First-principles data

bare Co(0001), surface Co atom (bonded to 9 Co, and to C and O of the adsorbate; 0.1 Å above the adsorbate-free surface's top heavy atom) beside intact adsorbed butanal, coverage 1.19 per nm² | PBEsol ΔSCF on r²SCAN+rVV10 geometries (remark: its lab check passed, but had no case like this; its calibration, in a metal, may not carry over; about the mean of a spin-split line) | binding energy of the Co 2p3/2 photoemission line (zero at the Fermi level, calibrated using one measured line) 778.33 eV